Computed values

Calculations on Ru in place of one Si atom 0.5 Å below the Si/Ti-terminated C54-TiSi2(131) surface (axes a < b < c, Ru relaxes off the site) with r2SCAN+rVV10 on rescaled rev-vdW-DF2 geometries (remark: the same calculation in rev-vdW-DF2 missed its lab check on pure metals; a host atom moved far off its site) yield a substitution energy of Ru for Si relative to bulk Ru and bulk Si of 0.26 eV and an E<sub>segr</sub> from a like site at 4.6 Å depth to this site (negative if exothermic) of -1.18 eV. Calculations on the reaction Si-N + HBr → Si-Br + H-N of one molecule with one Si-N bond in amorphous SiBCN with 8% H (modelled as Si28B24N54C8H10) (at one 1.66 Å bond picked as typical, with the attacked Si bonded to 3 N and 1 C, and the leaving N to 1 B and 1 Si at an angle of 144° to the bond) with r2SCAN+rVV10 (remark: this method missed its lab check on reaction energies; the glass is a bond-switching model; other bonds change too; this glass's gap and easiest reactions may be those of defects; the molecule splits at another bond first; the attacked bond doesn't fully break) yield a reaction energy relative to the gas-phase molecule and the pristine glass (negative = exothermic) of 2.58 eV. With harmonic transition-state theory on optB88-vdW//rev-vdW-DF2, we obtain for the reaction Rh(CH2CHCHCH2)(Cp)* → Rh(cyclo[CCHCHCHCH])(CH2CHCHCH2)* + H* on Rh(111) precovered with 10.2 O per nm² (slab area 1.57 × 10⁻¹⁴ cm² per cell) (remark: the same calculation in rev-vdW-DF2 missed its lab check on clean surfaces' barriers; an adsorbate's ring lies on the surface, and has nearly left its metal; only an estimate, as no saddle converged; may be too fast, as any rise to the separated fragments isn't counted) a log10(k<sub>f</sub>/s⁻¹) at 200 °C of 5.6, a log10(k<sub>f</sub>/s⁻¹) at 300 °C of 7.0 and a log10(k<sub>f</sub>/s⁻¹) at 400 °C of 8.0. With r²SCAN, we obtain for Ag diffusing by the vacancy mechanism in titanium monosilicide (TiSi) (Pnma, no. 62) (replacing silicon, paired with a silicon vacancy, with b < c < a) a Bader charge of Ag in the lowest-energy configuration of -1.26 e, a magnetic moment of the silver atom in the minimum-energy configuration of 0 μB, a defect relaxation volume in the ground state of 4.4 Å³, a closest Ag-Si contact in the lowest-energy structure of 2.44 angstrom and a closest Ag-Ti contact in the lowest-energy structure of 2.66 angstrom.